Calculated properties

When PtTi4Al5 [P4/m, no. 83] (+2.4% uniaxial strain along [001], other dimensions held) is calculated with r2SCAN meta-GGA, the mean distance to the nearest neighbour is 2.695 Å, the shortest distance from Pt to its first shell of neighbours is 2.599 Å and the longest distance from Pt to its first shell of neighbours is 2.599 Å.
When Mn2HfWO8 [Cmmm] is calculated with HSE06 hybrid DFT, the largest spin moment on one atom is 3.775 μB.
When a sheet of ThNI is calculated with PBEsol+U, the mean in-plane Young's modulus of the sheet is 127.7 N/m.
When FeCo7 [Fm-3m] is calculated with MS-B86bl, the density of states within about 0.2 eV of the Fermi level is 0.536 states/eV per atom, the spin polarisation near the Fermi level is -54.20 % and the largest spin moment on one atom is 2.814 μB.
We ran MACE-MPA-0 (machine-learned potential) on UPt2P2 [P4/nmm, no. 129] and found that its volume is 17.1 Å³ per atom.
When Zr2Ni12Si7 [P-3] (-3.6% biaxial strain in the (11-20) plane) is calculated with DFT (PBEsol), the volume is 11.7 Å³ per atom.
We ran rev-vdW-DF2 on CuBi [Pmma] (-2% biaxial strain in the (001) plane) and found that its volume is 21.3 Å³ per atom.
We ran r2SCAN meta-GGA on Na4CaBi2 [R-3m, no. 166] and found that its theoretical smallest direct gap is 0.579 eV.
We ran mTASK on SrCaPb [Pnma, no. 62] (+1.2% shear strain between [010] and [001]) and found that its theoretical band gap is 1.26 eV.
We ran DFT (PBEsol) on MnPd2 [Cmcm, no. 63] (remark: not the ground state) and found that its density of states within about 0.2 eV of the Fermi level is 0.659 states/eV per atom, its spin polarisation near the Fermi level is 6.19 %, its shear modulus (Hill average) is 42.35 GPa, its Young's modulus (Hill average) is 117.0 GPa, its largest spin moment on one atom is 3.907 μB and its Poisson's ratio (Hill average) is 0.382. Measurements on MnPd2 (orthorhombic, Pnma) find an ordered moment of 4 μB (powder, for Mn, sample with 32 at% Mn, neutron diffraction).
We ran r2SCAN+rVV10 on Ta2Pt2Se5Te3 [P3m1] and found that its lowest optical phonon at the zone centre (negative if imaginary) is 14.26 cm⁻¹.
We ran DFT-LDA on C6H7NSe3 [P21/m, no. 11] (remark: doubtful) and found that its hole mass (harmonic mean over directions) is 1.247 m_e.
We ran r2SCAN meta-GGA on Ca2CuO2Cl2 (calcium copper oxychloride) [I4/mmm, no. 139] and found that its formation energy is -2.34 eV per atom.
We ran DFT (PBEsol) on Pt5Al6 [Immm, no. 71] and found that its reflectance at 589 nm is 56.99 %, its refractive index at 589 nm is 2.350, its extinction coefficient at 589 nm is 3.261 and its extinction coefficient at 193 nm is 1.774.
We ran HISS on Mn2Fe3AlS8 [R-3m, no. 166] and found that its volume is 18.9 Å³ per atom.
We ran vdW-DF-cx on C6H6Cl6FeO9Ru2 [P-1] (at 0.5 GPa) and found that its largest spin moment on one atom is 3.520 μB.
We ran rVV10 on C16H20S2 [P-1] (remark: doubtful: the cell isn't fully relaxed) and found that its lowest optical phonon at the zone centre (negative if imaginary) is 50.75 cm⁻¹.
We ran HSEsol on GeBi2S2Te2 [Imm2] (at 2 GPa) and found that its theoretical band gap is 0.00 eV.
We ran PET-OMat-S (machine-learned potential) on Fe7Mn3 [P3m1, no. 156] (+2.25% shear strain between [0001] and [11-20]) and found that its energy relative to the unstrained cell is 1.808 meV/atom and its shear stress is 2.472 GPa.
We ran DFT (PBEsol) on ZrTa2Mo2C5 [C2/m, no. 12] (+2% biaxial strain in the (100) plane) and found that its theoretical band gap is 0.00 eV.
When MnAuIn [I4mm, no. 107] is calculated with DFT (PBEsol), the density of states within about 0.2 eV of the Fermi level is 0.594 states/eV per atom, the mean Fermi velocity is 4.676 10⁵ m/s, the spin polarisation near the Fermi level is -43.17 %, the shear modulus (Hill average) is 29.23 GPa, the Young's modulus (Hill average) is 79.31 GPa and the elastic constant C11 is 114.7 GPa.
When Gd3FeIn [Pm-3m] is calculated with PBEsol+DMFT, the largest lasting moment of a d shell in the paramagnet is 0.227 μB, the largest instantaneous moment of a d shell is 1.660 μB and the mass enhancement of the quasiparticles is 1.108.
We ran r2SCAN meta-GGA on NaMg5 [P6/mmm] (on the lattice of SrMg5) and found that its elastic constant C33 is 68.56 GPa, its elastic constant C44 is 21.42 GPa, its Poisson's ratio (Hill average) is 0.178, its longitudinal speed of sound in a polycrystal is 5.877 km/s, its transverse speed of sound in a polycrystal is 3.676 km/s and its elastic Debye temperature is 397.6 K.
When CdBiP [C2, no. 5] is calculated with DFT-LDA, the density of states within about 0.2 eV of the Fermi level is 0.060 states/eV per atom.
We ran SG4 on Cs4CdZnSn2 [C2/m, no. 12] and found that its bulk modulus is 12 GPa.
We ran DFT (PBEsol) on La3Ni2Ge2 [Immm, no. 71] (remark: without LO-TO splitting) and found that its highest zone-center phonon is 225 cm⁻¹.
When RhAgNiAl5 [P3m1, no. 156] (at 2 GPa) is calculated with PET-OMat-S (machine-learned potential), the volume is 15.2 Å³ per atom.
When Sr2BiSbO4BrCl [Pm, no. 6] (at 2 GPa) is calculated with WC, the hole mass (harmonic mean over directions) is 1.387 m_e.
We ran DFT (PBEsol) on SnPbGe2 [Pmc21, no. 26] and found that its formation energy is 0.17 eV per atom.
We ran r2SCAN+D3(BJ) on V2TeSe6 [P-31m, no. 162] and found that its formation energy is -0.49 eV per atom.
We ran revTPSS on Sc4O3 [I4/mmm, no. 139] (remark: doubtful: it includes the strain energy of another functional's geometry) and found that its formation energy is -2.57 eV per atom.
We ran SevenNet-0 (machine-learned potential) on Co2PtCu2 [R-3m, no. 166] and found that its shear modulus (Hill average) is 54.08 GPa, its Young's modulus (Hill average) is 148.0 GPa, its elastic constant C11 is 300.2 GPa, its elastic constant C12 is 158.9 GPa, its elastic constant C13 is 120.2 GPa and its elastic constant C33 is 290.0 GPa.